Formula, System, Method, Remark, Initial-state O 1s binding-energy shift (relative to its element's mean in the defect-free film) [eV], Initial-state O 1s binding-energy shift (relative to the same atom without the defect) [eV]
amorphous InGaZnO4, "O atom (bonded to 1 In, 1 Ga and 1 Zn; 2.94 Å from the defect) at an O vacancy (charge +2; the missing O was bonded to 2 In, 1 Ga and 1 Zn; nearest metals In at 2.3 Å, In at 2.3 Å, Zn at 2.5 Å, Ga at 2.9 Å and Ga at 3.2 Å)", DFT-r2SCAN, "not checked against measurements; a learned potential made the glass; without the cell's charged background, about 0.2 eV higher per unit of positive charge; with the core hole its sign may differ", 0.65, 0.49
"In-Ga-Zn oxide (amorphous, 1:4:1 metal atomic ratio)", "O atom (bonded to 2 Ga and 2 Zn; 2.66 Å from the defect) at an O vacancy holding one H (charge -1; as H on metal; the missing O was bonded to 3 Ga; nearest metals Ga at 1.8 Å, Ga at 2.0 Å, Ga at 2.3 Å, In at 2.8 Å and Ga at 2.9 Å)", DFT-r2SCAN, "not checked against measurements; a learned potential made the glass; metals trap two of the electrons, and in HSE06 such forms are almost never as stable as charge +1; includes a lasting rearrangement of the glass; without the cell's charged background, about 0.2 eV higher per unit of positive charge; with the core hole its sign may differ", 0.43, -0.12